crystal & space group & system & theory & result \\
\hline
Ru$_2$TaSc (110) surface & Fm-3m, no. 225 & - & r²SCAN & r²SCAN ΔE$_{ads}$(O) -2.35 eV \\
Pd$_{16}$S$_7$ (111) surface & I-43m, no. 217 & - & r²SCAN & r²SCAN ΔE$_{ads}$(O) 1.32 eV; *CO adsorption energy ΔE from r2SCAN -1.61 eV; r2SCAN adsorption energy of O relative to that of CO 2.927 eV \\
sylvanite (AuAgTe$_4$) & - & (010) facet & r²SCAN & r²SCAN ΔE$_{ads}$(O) 2.069 eV; *OOH adsorption energy ΔE from r2SCAN 4.58 eV; r2SCAN adsorption energy of O relative to that of OOH -2.51 eV \\
double perovskite IrCaBa$_2$O$_6$ (110) surface & - & slab: large & r²SCAN & r²SCAN ΔE$_{ads}$(O) 2.06 eV \\